formula; symmetry; case; functional; remark; result
AlN; P63mc; ordered alloy with O on 1 of 8 N sites, wurtzite structure, neutral Al8N7O cell of symmetry Cm, in shear on (10-10) along [-12-10], other stresses relaxed; r²SCAN; the cell distorts with no load, and only one orientation of that was followed; "deformation energy (1.4% strain in shear) 0.7 meV atom⁻¹; deformation energy (3.5% strain in shear) 4.4 meV atom⁻¹; deformation energy (7% strain in shear) 17.5 meV atom⁻¹; deformation energy (10.5% strain in shear) 39.0 meV atom⁻¹; deformation energy (14% strain in shear) 67.8 meV atom⁻¹; deformation energy (17.5% strain in shear) 102.6 meV atom⁻¹"
germanium monotelluride; R3m, rhombohedral; polar rhombohedral structure, in hydrostatic tension; r²SCAN; -; "strain energy at 5% mean linear strain 31.9 meV atom⁻¹; strain energy at 6% mean linear strain 39.1 meV atom⁻¹"
Si2N2O; Cmc21; sinoite structure, axes c < b < a, in tension along [010], other stresses relaxed; r²SCAN; -; "elastic strain energy per atom under a tensile strain of 30% 646.4 meV atom⁻¹; elastic strain energy per atom under a tensile strain of 31.2% 688.2 meV atom⁻¹; elastic strain energy per atom under a tensile strain of 31.9% 708.5 meV atom⁻¹; elastic strain energy per atom under a tensile strain of 32.5% 729.0 meV atom⁻¹"
pentatungsten trisilicide; I4/mcm, tetragonal; W5Si3-type structure, in shear on (110) along [1-11], other stresses relaxed; r²SCAN; -; "deformation energy (21% strain in shear) 222.0 meV atom⁻¹; deformation energy (22.8% strain in shear) 251.1 meV atom⁻¹; deformation energy (24.5% strain in shear) 280.7 meV atom⁻¹"
IrAl3; P6_3/mmc, hexagonal; Na3As-type structure, in shear on (01-10) along [2-1-10], other stresses relaxed; r²SCAN; -; "deformation energy (21% strain in shear) 109.2 meV atom⁻¹; deformation energy (21.9% strain in shear) 118.4 meV atom⁻¹"
silicon nitride; P31c, trigonal; α-Si3N4-type structure, in shear on (0001) along [11-20], other stresses relaxed; r²SCAN; the indices depend on the axes' setting, which may be turned 180° about c from the usual one; deformation energy (38.5% strain in shear) 688.8 meV atom⁻¹
CuZn; Pm-3m, cubic; in tension along [111], other stresses relaxed; r²SCAN; past the first instability in r2SCAN; "elastic strain energy per atom under a tensile strain of 5% 20.2 meV atom⁻¹; elastic strain energy per atom under a tensile strain of 7.5% 40.3 meV atom⁻¹; elastic strain energy per atom under a tensile strain of 10% 64.5 meV atom⁻¹; elastic strain energy per atom under a tensile strain of 12.5% 91.5 meV atom⁻¹; elastic strain energy per atom under a tensile strain of 15% 120.5 meV atom⁻¹; elastic strain energy per atom under a tensile strain of 17.5% 149.8 meV atom⁻¹"
boron phosphide; F-43m, cubic; in shear on (111) along [11-2], other stresses relaxed; r²SCAN; -; "deformation energy (42% strain in shear) 622.3 meV atom⁻¹; deformation energy (45.5% strain in shear) 695.1 meV atom⁻¹; deformation energy (46.4% strain in shear) 708.8 meV atom⁻¹; deformation energy (47.2% strain in shear) 713.6 meV atom⁻¹"
niobium phosphide; I4_1md, tetragonal; NbAs-type structure, in tension along [001], other stresses relaxed; r²SCAN; -; "elastic strain energy per atom under a tensile strain of 30% 624.6 meV atom⁻¹; elastic strain energy per atom under a tensile strain of 32.5% 705.3 meV atom⁻¹; elastic strain energy per atom under a tensile strain of 35% 785.6 meV atom⁻¹; elastic strain energy per atom under a tensile strain of 37.5% 864.4 meV atom⁻¹"
tantalum mononitride; P-62m, hexagonal; ε-phase structure, in tension along [10-10], other stresses relaxed; r²SCAN; -; "elastic strain energy per atom under a tensile strain of 15% 278.5 meV atom⁻¹; elastic strain energy per atom under a tensile strain of 17.5% 358.7 meV atom⁻¹; elastic strain energy per atom under a tensile strain of 20% 441.7 meV atom⁻¹; elastic strain energy per atom under a tensile strain of 22.5% 523.8 meV atom⁻¹; elastic strain energy per atom under a tensile strain of 25% 596.8 meV atom⁻¹"
InSb; F-43m; in shear on (111) along [-1-12], other stresses relaxed; r²SCAN; -; "deformation energy (21% strain in shear) 97.6 meV atom⁻¹; deformation energy (24.5% strain in shear) 131.6 meV atom⁻¹; deformation energy (28% strain in shear) 168.5 meV atom⁻¹; deformation energy (31.5% strain in shear) 206.0 meV atom⁻¹; deformation energy (35% strain in shear) 241.6 meV atom⁻¹"
indium(III) arsenide; F-43m, cubic; in shear on (110) along [001], other stresses relaxed; r²SCAN; -; "deformation energy (21% strain in shear) 153.2 meV atom⁻¹; deformation energy (24.5% strain in shear) 210.9 meV atom⁻¹; deformation energy (26.2% strain in shear) 247.0 meV atom⁻¹; deformation energy (27.1% strain in shear) 267.4 meV atom⁻¹; deformation energy (28% strain in shear) 294.3 meV atom⁻¹"
AlAs; F-43m; in uniaxial strain normal to (100), lateral lattice held; r²SCAN; -; "elastic strain energy per atom under a tensile strain of 18% 240.0 meV atom⁻¹; elastic strain energy per atom under a tensile strain of 21% 318.6 meV atom⁻¹; elastic strain energy per atom under a tensile strain of 24% 405.2 meV atom⁻¹; elastic strain energy per atom under a tensile strain of 27% 498.5 meV atom⁻¹; elastic strain energy per atom under a tensile strain of 30% 597.4 meV atom⁻¹; elastic strain energy per atom under a tensile strain of 33% 700.4 meV atom⁻¹"
hafnium; P6_3/mmc, hexagonal; in tension along [2-1-10], other stresses relaxed; r²SCAN; -; "elastic strain energy per atom under a tensile strain of 8.1% 50.8 meV atom⁻¹; elastic strain energy per atom under a tensile strain of 8.8% 56.1 meV atom⁻¹; elastic strain energy per atom under a tensile strain of 10% 66.0 meV atom⁻¹"
cerium dioxide; Fm-3m, cubic; fluorite-type structure, in tension along [100], other stresses relaxed; r²SCAN; "run without spin, though a magnetic state lies lower at the highest stress; past the first instability in r2SCAN"; "elastic strain energy per atom under a tensile strain of 7.5% 69.1 meV atom⁻¹; elastic strain energy per atom under a tensile strain of 10% 120.3 meV atom⁻¹; elastic strain energy per atom under a tensile strain of 12.5% 184.3 meV atom⁻¹; elastic strain energy per atom under a tensile strain of 15% 260.1 meV atom⁻¹; elastic strain energy per atom under a tensile strain of 17.5% 346.9 meV atom⁻¹; elastic strain energy per atom under a tensile strain of 20% 443.9 meV atom⁻¹"
titanium disilicide; P6_222, hexagonal; C40 structure, in tension along [2-1-10], other stresses relaxed; r²SCAN; -; "elastic strain energy per atom under a tensile strain of 15% 212.6 meV atom⁻¹; elastic strain energy per atom under a tensile strain of 17.5% 264.3 meV atom⁻¹"
ruthenium(IV) oxide; P4_2/mnm, tetragonal; rutile-type structure, in shear on (001) along [010], other stresses relaxed; r²SCAN; -; "deformation energy (1.4% strain in shear) 0.8 meV atom⁻¹; deformation energy (3.5% strain in shear) 4.9 meV atom⁻¹; deformation energy (7% strain in shear) 19.7 meV atom⁻¹; deformation energy (10.5% strain in shear) 44.6 meV atom⁻¹; deformation energy (14% strain in shear) 79.9 meV atom⁻¹; deformation energy (17.5% strain in shear) 125.5 meV atom⁻¹"
ruthenium monosilicide; Pm-3m, cubic; in uniaxial strain normal to (110), lateral lattice held; r²SCAN; -; "elastic strain energy per atom under a tensile strain of 1.2% 2.2 meV atom⁻¹; elastic strain energy per atom under a tensile strain of 3% 13.3 meV atom⁻¹; elastic strain energy per atom under a tensile strain of 6% 49.9 meV atom⁻¹"
InP; F-43m; ordered alloy with N on 1 of 8 P sites, neutral In8P7N cell of symmetry F-43m, in shear on (111) along [11-2], other stresses relaxed; r²SCAN; -; "deformation energy (21% strain in shear) 69.8 meV atom⁻¹; deformation energy (24.5% strain in shear) 90.6 meV atom⁻¹; deformation energy (28% strain in shear) 112.8 meV atom⁻¹; deformation energy (31.5% strain in shear) 136.1 meV atom⁻¹; deformation energy (33.2% strain in shear) 147.7 meV atom⁻¹; deformation energy (35% strain in shear) 158.7 meV atom⁻¹"
scandium trialuminide; Pm-3m, cubic; L12 structure, in compression along [110], other stresses relaxed; r²SCAN; past the first instability in r2SCAN; "strain energy at 18% compressive strain 608.0 meV atom⁻¹; strain energy at 20% compressive strain 803.7 meV atom⁻¹; strain energy at 22% compressive strain 1039.9 meV atom⁻¹; strain energy at 24% compressive strain 1323.8 meV atom⁻¹; strain energy at 26% compressive strain 1662.2 meV atom⁻¹; strain energy at 28% compressive strain 2060.8 meV atom⁻¹"
zinc(II) oxide; P6_3mc, hexagonal; wurtzite structure, in compression along [2-1-10], other stresses relaxed; r²SCAN; past the first instability in r2SCAN; "strain energy at 14% compressive strain 107.6 meV atom⁻¹; strain energy at 16% compressive strain 147.5 meV atom⁻¹; strain energy at 18% compressive strain 196.8 meV atom⁻¹; strain energy at 20% compressive strain 257.5 meV atom⁻¹; strain energy at 22% compressive strain 331.8 meV atom⁻¹; strain energy at 24% compressive strain 422.6 meV atom⁻¹"
molybdenum disilicide; P6_222, hexagonal; C40 structure, in tension along [0001], other stresses relaxed; r²SCAN; treated as a metal, though r2SCAN gives it a small gap; "elastic strain energy per atom under a tensile strain of 1% 1.6 meV atom⁻¹; elastic strain energy per atom under a tensile strain of 2.5% 9.3 meV atom⁻¹; elastic strain energy per atom under a tensile strain of 5% 34.4 meV atom⁻¹; elastic strain energy per atom under a tensile strain of 7.5% 71.8 meV atom⁻¹; elastic strain energy per atom under a tensile strain of 10% 118.6 meV atom⁻¹; elastic strain energy per atom under a tensile strain of 12.5% 172.2 meV atom⁻¹"
ZrN; Fm-3m; in compression along [110], other stresses relaxed; r²SCAN; -; "strain energy at 0.8% compressive strain 0.9 meV atom⁻¹; strain energy at 2% compressive strain 5.5 meV atom⁻¹; strain energy at 4% compressive strain 22.9 meV atom⁻¹; strain energy at 6% compressive strain 54.0 meV atom⁻¹; strain energy at 8% compressive strain 101.0 meV atom⁻¹; strain energy at 10% compressive strain 165.1 meV atom⁻¹"
BeO; P63mc; wurtzite structure, in shear on (10-10) along [-12-10], other stresses relaxed; r²SCAN; -; "deformation energy (21% strain in shear) 136.9 meV atom⁻¹; deformation energy (24.5% strain in shear) 178.2 meV atom⁻¹; deformation energy (28% strain in shear) 221.2 meV atom⁻¹; deformation energy (31.5% strain in shear) 264.8 meV atom⁻¹; deformation energy (35% strain in shear) 307.5 meV atom⁻¹"
SiO2; P41212; α-cristobalite structure, in shear on (011) along [100], other stresses relaxed; r²SCAN; -; "deformation energy (42% strain in shear) 270.6 meV atom⁻¹; deformation energy (45.5% strain in shear) 320.8 meV atom⁻¹; deformation energy (47.2% strain in shear) 348.2 meV atom⁻¹"
titanium mononitride; Fm-3m, cubic; ordered alloy formed by replacing 1 out of every 8 Ti atoms with Ta, neutral Ti7TaN8 cell of symmetry Fm-3m, in tension along [100], other stresses relaxed; r²SCAN; -; "elastic strain energy per atom under a tensile strain of 1% 1.6 meV atom⁻¹; elastic strain energy per atom under a tensile strain of 2.5% 9.8 meV atom⁻¹; elastic strain energy per atom under a tensile strain of 5% 35.9 meV atom⁻¹; elastic strain energy per atom under a tensile strain of 7.5% 73.6 meV atom⁻¹; elastic strain energy per atom under a tensile strain of 10% 118.8 meV atom⁻¹; elastic strain energy per atom under a tensile strain of 12.5% 167.5 meV atom⁻¹"
BaTiO3; P4mm; tetragonal perovskite structure, in shear on (010) along [101], other stresses relaxed; r²SCAN; in r2SCAN the structure is unstable, or nearly so, even before it's strained; deformation energy (1.4% strain in shear) -1.2 meV atom⁻¹
gallium(III) arsenide; F-43m, cubic; ordered alloy formed by replacing 1 out of every 8 As atoms with Se, neutral Ga8As7Se cell of symmetry F-43m, in tension along [111], other stresses relaxed; r²SCAN; -; "elastic strain energy per atom under a tensile strain of 1% 0.6 meV atom⁻¹; elastic strain energy per atom under a tensile strain of 2.5% 3.9 meV atom⁻¹; elastic strain energy per atom under a tensile strain of 5% 15.9 meV atom⁻¹; elastic strain energy per atom under a tensile strain of 7.5% 35.7 meV atom⁻¹; elastic strain energy per atom under a tensile strain of 10% 62.8 meV atom⁻¹; elastic strain energy per atom under a tensile strain of 12.5% 95.4 meV atom⁻¹"
silicon carbide; P6_3mc, hexagonal; 6H polytype, in tension along [2-1-10], other stresses relaxed; r²SCAN; -; "elastic strain energy per atom under a tensile strain of 15% 266.9 meV atom⁻¹; elastic strain energy per atom under a tensile strain of 17.5% 344.6 meV atom⁻¹; elastic strain energy per atom under a tensile strain of 20% 426.7 meV atom⁻¹; elastic strain energy per atom under a tensile strain of 22.5% 511.6 meV atom⁻¹; elastic strain energy per atom under a tensile strain of 25% 597.9 meV atom⁻¹; elastic strain energy per atom under a tensile strain of 27.5% 684.4 meV atom⁻¹"
molybdenum; Im-3m, cubic; ordered alloy formed by replacing 1 out of every 16 Mo atoms with In, neutral Mo15In cell of symmetry Pm-3m, in tension along [100], other stresses relaxed; r²SCAN; -; "elastic strain energy per atom under a tensile strain of 12.5% 180.9 meV atom⁻¹; elastic strain energy per atom under a tensile strain of 15% 234.4 meV atom⁻¹"
niobium mononitride; Fm-3m, cubic; in shear on (110) along [001], other stresses relaxed; r²SCAN; "in r2SCAN the structure is unstable, or nearly so, even before it's strained; past the peak, where the crystal may have given way"; deformation energy (49% strain in shear) 853.8 meV atom⁻¹